First-principles data

Calculations on Ca₇VN₆ (space group Pbcn, No. 60) with r2SCAN yield an E(VB) − E(VB−1) in the spin channel of the valence-band maximum of 0.00 eV. With r2SCAN, we obtain for Sr₂Cu₅Au₁₂ (space group R-3m, No. 166) a formation energy from the elements of -0.28 eV/atom. Calculations on BaSm₂O₄ (space group Pnma, No. 62) with r²SCAN shifted to the HSE06 gap yield an index of refraction for a-polarized light (589 nm) of 2.00, a refractive index along the b axis at 589 nm of 2.03 and a real part of the refractive index for E ∥ c at 589 nm of 2.01. Calculations on Sc₃CuAl₃Si₂ (space group P-62m, No. 189) with r2SCAN yield a stiffness coefficient c11 of 188 GPa, a stiffness coefficient c12 of 63.9 GPa, a stiffness coefficient c13 of 66.3 GPa, a stiffness coefficient c33 of 192 GPa and a stiffness coefficient c44 of 95.5 GPa. Calculations on C₃₄H₂₈O₁₆ (space group P-1, No. 2) with r²SCAN+rVV10 shifted to the HSE06 gap yield a principal refractive index at 589 nm (50° from a) of 1.58, a 589 nm refractive index for polarization 24° off the c-axis of 1.84 and a principal refractive index at 589 nm (40° from a) of 2.50. With r2SCAN, we obtain for Li₂BaZn₂Si₂ (space group R-3m, No. 166) a free-carrier plasma frequency of 2.82 eV, a Fermi velocity v_F (rms) of 4.67 ×10⁵ m/s, a ρ_0λ product of 31.1 ×10⁻¹⁶ Ω m², a minimum plasma energy ħω_p of 2.12 eV, a maximum Drude plasma frequency of 3.12 eV and an electrical resistivity times electron mean free path (ρ·λ) for transport along the best axis of 25.9 ×10⁻¹⁶ Ω m². Calculations on C₁₀H₁₈O₂ (space group C2, No. 5) with r²SCAN with spin–orbit coupling yield an E_g (r2SCAN+SOC) of 5.04 eV. Calculations on LiCdNp₂O₈ (space group Cmm2, No. 35) with r²SCAN+U yield a V_zz at the Li nucleus of -0.077 ×10²¹ V/m², an EFG asymmetry parameter η at the Li site of 0.20, an abs(C_Q) for Li of 0.075 MHz, a max. NQR freq. (Li) of 0.038 MHz, a V_zz at the Cd nucleus of -8.83 ×10²¹ V/m² and an EFG asymmetry parameter η at the Cd site of 0.51. Calculations on Ti₅Mn₄Rh (space group P4/mmm, No. 123) with r2SCAN yield a free-carrier plasma frequency of 3.36 eV, a Fermi velocity v_F (rms) of 2.93 ×10⁵ m/s, a ρ_0λ product of 14.5 ×10⁻¹⁶ Ω m², a minimum plasma energy ħω_p of 1.59 eV, a maximum Drude plasma frequency of 3.95 eV and an electrical resistivity times electron mean free path (ρ·λ) for transport along the best axis of 10.4 ×10⁻¹⁶ Ω m². Calculations on RbNa₂PuI₆ (space group R3, No. 146) with r²SCAN+rVV10 yield a formation energy from the elements of -1.47 eV/atom. With r2SCAN, we obtain for Sr₄CuAg₃ (space group Pmm2, No. 25) a modulus of elasticity in shear of 15.0 GPa, a Young's modulus (Y) of 38.5 GPa, a Poisson's ratio of 0.29, a density of 4.97 g/cm^3, a bulk modulus of 29.7 GPa and an A^U of 0.30. With r2SCAN, we obtain for Sr₇ZrSi₆O₂₁ (space group R-3, No. 148) a bulk modulus of 88.3 GPa. With r2SCAN, we obtain for Sc3NiAl3Sn2 (space group P-62m) a 5s orbital population per Sn atom (occupied states) of 1.3, an occupied Sn 5s band center relative to the Fermi level of -8.28 eV, a 5p orbital population per Sn atom (occupied states) of 3.2 and an occupied Sn 5p band center relative to the Fermi level of -3.14 eV. Calculations on La₂Ni₄ZnP₃ (space group P-4m2, No. 115) with r2SCAN yield a free-carrier plasma frequency of 3.49 eV, a Fermi velocity v_F (rms) of 3.53 ×10⁵ m/s, a ρ_0λ product of 15.8 ×10⁻¹⁶ Ω m², a minimum plasma energy ħω_p of 2.71 eV, a maximum Drude plasma frequency of 3.82 eV and an electrical resistivity times electron mean free path (ρ·λ) for transport along the best axis of 13.1 ×10⁻¹⁶ Ω m². With r2SCAN, we obtain for Li₃Nb₆O₁₁ (space group P-3m1, No. 164) a d ln M/d ln V of 0.01 and a bulk modulus of 119 GPa. Calculations on ordered Hg₀.₅Zn₀.₅I (space group Cmme, No. 67) with r²SCAN with spin–orbit coupling yield an E_g (r2SCAN+SOC) of 2.01 eV. With r2SCAN, we obtain for ScMg₃ (space group Pm-3m, No. 221) an unscreened plasma energy of the conduction electrons of 3.72 eV, a ħω of the lowest plasmon of 11.49 eV, a Q_LSP (−ε′/ε″) at 633 nm of 0.38, a solar absorptance α_s (opaque) of 36 %, a VLT (10 nm film) of 33 % and an average interband contribution to Im(ε) in the 800–2500 nm range of 41. Calculations on Ba₃Ce₂NpN₆ (space group C2/m, No. 12) with r2SCAN yield a magnetisation μ_0M of 0.12 T and a spin polarization at E_F of 65 %. Calculations on Lu5NiPb3 (space group P63/mcm) with r2SCAN yield a theoretical VBM–CBM gap of 0.00 eV. With r2SCAN, we obtain for Mn₂WGe (space group I4/mmm, No. 139) a magnitude of the Mn spin magnetic moment with spin-orbit coupling of 3.33 μ_B. Calculations on Cr6GaAs (space group R-3) with r2SCAN yield a V_zz at the Cr nucleus of 2.24 ×10²¹ V/m², an EFG asymmetry parameter η at the Cr site of 0.80, an abs(C_Q) for Cr of 8.11 MHz, a max. NQR freq. (Cr) of 4.47 MHz, a V_zz at the Ga nucleus of 5.04 ×10²¹ V/m² and an EFG asymmetry parameter η at the Ga site of 0.00. With r2SCAN, we obtain for LaCmO₂Cl₂ (space group P4mm, No. 99) an in-plane electron effective mass m*_ab of 0.94 m_e and a c-axis electron effective mass of 1.7 m_e. With r2SCAN, we obtain for CaSc₂AlO (space group P4/mmm, No. 123) (remark: metallic, and in good metals electrons carry most of the heat) an electronic part of the thermal conductivity at 300 K derived from the electrical resistivity via the W–F law of 23 W/mK, a K/μ of 1.38, a speed of sound (longitudinal) of 7.42 km/s, a shear-wave speed c_s of 4.50 km/s, a mean sound speed of 4.98 km/s, a Debye temperature T_D of 562 K and a κ_L,min of 1.3 W/mK. With r2SCAN, we obtain for YSc₅Ru₄ (space group P4/mmm, No. 123) an average QTAIM charge of Y of -0.18 e, an average QTAIM charge of Sc of 1.41 e and an average QTAIM charge of Ru of -1.71 e. With r²SCAN+rVV10, we obtain for Sr₂As₃ (space group Pnna, No. 52) an orbital-resolved DOS at E_F for Sr 4d (eV⁻¹ per Sr atom) of 0.12, an orbital-resolved DOS at E_F for As 4s (eV⁻¹ per As atom) of 0.029 and an orbital-resolved DOS at E_F for As 4p (eV⁻¹ per As atom) of 0.28. With r2SCAN, we obtain for La₃Pd₂ZnIn₃ (space group P-62m, No. 189) a stiffness coefficient c11 of 109 GPa, a stiffness coefficient c12 of 46.1 GPa, a stiffness coefficient c13 of 60.2 GPa, a stiffness coefficient c33 of 115 GPa and a stiffness coefficient c44 of 42.6 GPa. Calculations on Rb₂Pu₂F₇ (space group Cmmm, No. 65) with r²SCAN+U yield a magnitude of the Pu spin magnetic moment with spin-orbit coupling of 4.65 μ_B and a net spin moment μ_S from a spin-orbit calculation of 10.71 μB per formula unit. Calculations on Fe2Al4Si5O18 (space group Cccm) with r²SCAN+U yield a 2p orbital population per O atom (occupied states) of 5.2 and a normalized first moment of the occupied O 2p projected density of states about the VBM of -4.38 eV. With r²SCAN+rVV10, we obtain for Cs₂Sc₂HfTe₆ (space group C2/m, No. 12) a V_zz at the Cs nucleus of -10.3 ×10²¹ V/m², an EFG asymmetry parameter η at the Cs site of 0.04, an abs(C_Q) for Cs of 0.850 MHz, a max. NQR freq. (Cs) of 0.182 MHz, a V_zz at the Sc nucleus of -0.66 ×10²¹ V/m² and an EFG asymmetry parameter η at the Sc site of 0.08. Calculations on BaMgRu2O8 (space group P-3) with HSE06 yield a theoretical VBM–CBM gap of 2.59 eV. Calculations on Tl₃GaTh₂Te₆ (space group C2/m, No. 12) with r²SCAN+rVV10 yield a 6d orbital population per Th atom (occupied states) of 2.5, a 5f orbital population per Th atom (occupied states) of 0.6, a normalized first moment of the occupied Th 5f projected density of states about the VBM of -2.06 eV, a 5s orbital population per Te atom (occupied states) of 1.7, a normalized first moment of the occupied Te 5s projected density of states about the VBM of -11.17 eV and a 5p orbital population per Te atom (occupied states) of 4.3. With r²SCAN+rVV10, we obtain for SrAg₂SnSe₂S₂ (space group C2, No. 5) a formation energy from the elements of -0.84 eV/atom.